DFT results

intermetallic Fe6Pd5Pt (space group Immm); r²SCAN; per-atom electron population of the occupied Fe(3d) states: 6.5; centre of gravity of the occupied Fe 3d states with respect to the Fermi energy: -3.23 eV; per-atom electron population of the occupied Pd(4d) states: 9.3; centre of gravity of the occupied Pd 4d states with respect to the Fermi energy: -3.52 eV; per-atom electron population of the occupied Pt(5d) states: 9.1; centre of gravity of the occupied Pt 5d states with respect to the Fermi energy: -3.78 eV
intermetallic BaInGa (space group P-6m2); r²SCAN; per-atom electron population of the occupied Ga(4s) states: 1.2; centre of gravity of the occupied Ga 4s states with respect to the Fermi energy: -6.13 eV; per-atom electron population of the occupied Ga(4p) states: 2.6; centre of gravity of the occupied Ga 4p states with respect to the Fermi energy: -1.81 eV
Tl2CeSe2Cl2 (space group I4/mmm); r2SCAN+rVV10; per-atom electron population of the occupied Se(4p) states: 4.4; mean energy of the filled selenium 4p states measured from the valence band edge: -1.59 eV; per-atom electron population of the occupied Cl(3p) states: 5.4; mean energy of the filled chlorine 3p states measured from the valence band edge: -2.74 eV
Hf2TiTaN (space group P4/mmm); r²SCAN; per-atom electron population of the occupied Hf(5d) states: 2.9; centre of gravity of the occupied Hf 5d states with respect to the Fermi energy: -2.07 eV; per-atom electron population of the occupied Ti(3d) states: 2.6; centre of gravity of the occupied Ti 3d states with respect to the Fermi energy: -1.89 eV; per-atom electron population of the occupied Ta(5d) states: 4.0; centre of gravity of the occupied Ta 5d states with respect to the Fermi energy: -1.30 eV